Calculated properties

r²SCAN+rVV10 predicts that the thallium protactinium selenide Tl2Pa2Se5 (Cmce, #64) has a net magnetization of 0.00 Bohr magnetons per atom. r2SCAN gives intermetallic Ca4RuSn (C2/c, #15) a net magnetization of 0.10 Bohr magnetons per atom. r2SCAN predicts that ThSi2-type plutonium disilicide has a net magnetization of 0.00 Bohr magnetons per atom. r2SCAN gives intermetallic TaMnCo4 (F-43m, #216) a net magnetization of 1.55 Bohr magnetons per atom. r2SCAN predicts that intermetallic V3WRu2 (P4/mmm, #123) has a net magnetization of 0.11 Bohr magnetons per atom. r2SCAN gives Zr3Mn8Zn (P3m1) a net magnetization of 0.00 Bohr magnetons per atom. r2SCAN gives the thorium plutonium oxide Th3PuO8 (R-3m, #166) a net magnetization of 0.33 Bohr magnetons per atom. r²SCAN+U predicts that K5Ce2(SO4)6·H2O (Cc, #9) has a net magnetization of 0.03 Bohr magnetons per atom. r²SCAN+U gives the strontium cobalt hafnium oxide Sr4CoHfO8 (Cmmm, #65) a net magnetization of 0.00 Bohr magnetons per atom. r²SCAN+U predicts that FePa(PO4)2 (P-1, #2) has a net magnetization of 0.00 Bohr magnetons per atom. r²SCAN+U gives the lanthanum cobalt manganese oxide La4CoMn3O12 (P-1, #2) a net magnetization of 0.70 Bohr magnetons per atom. r²SCAN+rVV10 gives LiYUSe4 (Imma) a net magnetization of 0.00 Bohr magnetons per atom. r2SCAN gives Ti6MnSn2 (P-62m) a net magnetization of 0.00 Bohr magnetons per atom. r²SCAN+rVV10 gives NbP2Se6 (P1, #1) a net magnetization of 0.11 Bohr magnetons per atom. r2SCAN predicts that the strontium ruthenium fluoride SrRuF6 (P-1, #2) has a net magnetization of 0.00 Bohr magnetons per atom. r2SCAN gives Sr2CuPuS5 (Cmc21) a net magnetization of 0.00 Bohr magnetons per atom.